## amorphous In-Ga-Zn oxide (In:Ga:Zn = 4:1:1), hydroxyl's H at interstitial H (charge +1)
LAK on r2SCAN geometries results
remark: such values missed their lab check, which had only other elements; a learned potential made the glass; some sites aren't minima in HSE06; some sites include a lasting rearrangement of the glass
arithmetic mean of the ²H C_Q magnitudes at the 6 sites where the O carrying the H is bound to 2 In and 1 Zn: 0.215 MHz
mean abs(C_Q) of ²H over 11 sites where the attached O is coordinated by 3 In: 0.245 MHz

## amorphous InGaZnO4 (cooled at 3 K/ps), H on metal at interstitial H (charge -1)
LAK on r2SCAN geometries results
remark: such values missed their lab check, which had only other elements; a learned potential made the glass; most sites include a lasting rearrangement of the glass; most sites probably have a lower form
magnitude of the ²H NQCC C_Q, 31-site average: 0.055 MHz
min abs(C_Q) for ²H over 31 sites: 0.029 MHz
upper end of the range of ²H C_Q magnitudes at 31 sites: 0.092 MHz
site-to-site variation in the absolute ²H quadrupole coupling constant C_Q (1σ, 31 sites): 0.018 MHz
mean ²H abs(C_Q), 7 sites bonded to 1 Ga and 1 Zn: 0.070 MHz
mean magnitude of the nuclear quadrupole coupling constant C_Q of ²H over the 3 sites bonded to 1 In: 0.058 MHz

## glassy Ga2O3, H on metal at interstitial H (charge -1)
r2SCAN results
remark: such values missed their lab check, which had only other elements; a learned potential made the glass; some sites aren't minima in HSE06; some sites include a lasting rearrangement of the glass; most sites probably have a lower form
magnitude of the ²H NQCC C_Q, 33-site average: 0.076 MHz
min abs(C_Q) for ²H over 33 sites: 0.042 MHz
upper end of the range of ²H C_Q magnitudes at 33 sites: 0.105 MHz
site-to-site variation in the absolute ²H quadrupole coupling constant C_Q (1σ, 33 sites): 0.015 MHz
mean magnitude of the nuclear quadrupole coupling constant C_Q of ²H over the 17 sites bonded to 1 Ga: 0.080 MHz
mean magnitude of the nuclear quadrupole coupling constant C_Q of ²H over the 16 sites bonded to 2 Ga: 0.072 MHz

## amorphous 1:4:1 indium-gallium-zinc oxide, H on metal at an O vacancy holding one H (charge +1)
HSE06 on r2SCAN geometries results
remark: such values missed their lab check, which had only other elements; a learned potential made the glass; some sites include a lasting rearrangement of the glass
magnitude of the ²H NQCC C_Q, 24-site average: 0.075 MHz
min abs(C_Q) for ²H over 24 sites: 0.040 MHz
upper end of the range of ²H C_Q magnitudes at 24 sites: 0.113 MHz
site-to-site variation in the absolute ²H quadrupole coupling constant C_Q (1σ, 24 sites): 0.014 MHz
mean magnitude of the nuclear quadrupole coupling constant C_Q of ²H over the 6 sites bonded to 1 Ga: 0.073 MHz
mean magnitude of the nuclear quadrupole coupling constant C_Q of ²H over the 10 sites bonded to 2 Ga: 0.079 MHz